Simulation summary

We ran r2SCAN+rVV10 on V<sub>Ge</sub><sup>0</sup> in SnGeSe<sub>3</sub> (space group No. 14) (40-atom cell, chemical potentials of the pure elements) and found that its defect formation energy is 2.3 eV.
We ran DFT-HSE06 on V<sub>Au</sub><sup>0</sup> (4-fold site) in CaAu<sub>2</sub>GaAl (space group No. 129) (30-atom cell, chemical potentials of the pure elements) (remark: doubtful: it includes the strain energy of another functional's geometry) and found that its defect formation energy is 1.1 eV.
When a neutral Al vacancy in SrAl2Te4 (space group I422) (28-atom cell, from the pure elements) is calculated with MACE-MPA-0 (machine-learned potential), the defect formation energy is 2.6 eV.
We ran DFT-PBEsol on v<sub>V</sub><sup>0</sup> in HfTa<sub>4</sub>VC<sub>4</sub> (space group No. 166) (40-atom cell, chemical potentials of the pure elements) and found that its defect formation energy is 5.1 eV.
When H<sub>i</sub><sup>0</sup> in YSc<sub>2</sub>InN (space group No. 123) (30-atom cell, chemical potentials of the pure elements) is calculated with DFT-HSE06 (remark: doubtful: it includes the strain energy of another functional's geometry), the defect formation energy is 0.1 eV.
We ran MACE-MPA-0+D3(BJ) (machine-learned potential) on V<sub>In</sub><sup>0</sup> (site 1 of 5) in In<sub>5</sub>Ga<sub>2</sub>P<sub>6</sub>As (space group No. 160) (42-atom cell, chemical potentials of the pure elements) and found that its defect formation energy is 3.0 eV.
We ran DFT (LDA) on V<sub>Ag</sub><sup>0</sup> (site 1 of 2) in Ag<sub>2</sub>In<sub>2</sub>GeSe<sub>6</sub> (space group No. 9) (44-atom cell, chemical potentials of the pure elements) (remark: doubtful: it includes the strain energy of another functional's geometry) and found that its defect formation energy is 0.9 eV.
We ran DFT-HSE06 on V<sub>Mg</sub><sup>0</sup> (next to 6 Mg, 4 Sc and 2 Zr) in Mg<sub>3</sub>ScZr<sub>2</sub> (space group No. 12) (36-atom cell, chemical potentials of the pure elements) (remark: doubtful: it includes the strain energy of another functional's geometry) and found that its defect formation energy is 1.7 eV.
When a neutral Y vacancy (next to 4 Bi and 2 Sb) in Y4SbBi3 (space group P2/c) (32-atom cell, from the pure elements) is calculated with DFT-HSE06 (remark: doubtful: it includes the strain energy of another functional's geometry), the defect formation energy is 4.9 eV.
When a neutral P interstitial in Sr4PtPd5P6 (space group Immm) (32-atom cell, from the pure elements) is calculated with DFT-PBEsol, the defect formation energy is 2.4 eV.
When a neutral Ni vacancy (10-fold site) in LaNi6Cu6 (space group C2/m) (26-atom cell, from the pure elements) is calculated with DFT (LDA) (remark: doubtful: it includes the strain energy of another functional's geometry), the defect formation energy is 1.7 eV.
We ran DFT-r2SCAN on a neutral Mg vacancy (site 2 of 3) in Mg5Y3 (space group Cmmm) (32-atom cell, Y-rich) and found that its defect formation energy is 1.3 eV.